First-principles data

N-on-O substitution close to the Al2SiO5/GaN(0001) heterointerface (0.8 Å into amorphous Al2SiO5 from interface 1, Ga face (0001) of GaN against Al2SiO5, site bonded to 2 Al + 1 Ga) was studied in TASK (remark: one site in one model; a metastable level in HSE06; the glass itself may hold the carrier; not converged with the cell's size; the same calculation in HSE06 missed its lab check), where its transition level above valence band of GaN (+1/0) equals 0.12 eV.

a Ga vacancy near the interface of SiO2 on GaN(1-100) (3.4 Å into the GaN from interface 2, at a site bonded to 4 N) was studied in HISS (remark: one site in one model; the same calculation in HSE06 missed its lab check), where its transition level above valence band of GaN (0/-1) equals 1.83 eV, its transition level above valence band of GaN (-1/-2) equals 2.31 eV and its transition level above valence band of GaN (-2/-3) equals 3.09 eV.

a V_N–H complex near the Al2O3/GaN(0001) interface (N-face GaN(000-1)/Al2O3, interface no. 2, 0.9 Å on the GaN side) was studied in DFT-r2SCAN (remark: one site in one model; the passivant doesn't stay bonded at the defect; an unsure charge correction; the same calculation in HSE06 missed its lab check), where its transition level above valence band of GaN (+4/+2) equals 0.18 eV and its transition level above valence band of GaN (+2/0) equals 2.06 eV.

Within DFT-r2SCAN, an N vacancy near the interface of Si3N4 on GaN(1-100) (1.3 Å into the amorphous Si3N4 from interface 2, at a site bonded to 3 Si) (remark: one site in one model; one charge is only metastable; not converged with the cell's size; the same calculation in HSE06 missed its lab check) is found to have a transition level above valence band of GaN (+1/0) of 3.42 eV, a transition level above valence band of GaN (+1/-1) of 3.15 eV and a transition level above valence band of GaN (0/-1) of 2.89 eV.